Formula & Space group & Method & NN Ir–Ge separation [Å] & NN Ir–Sn separation [Å] & NN La–Ge separation [Å] \\
\hline
tetragonal LaIr2SnGe & P4/nmm, No. 129 & r²SCAN & 2.50 & 2.63 & 3.29 \\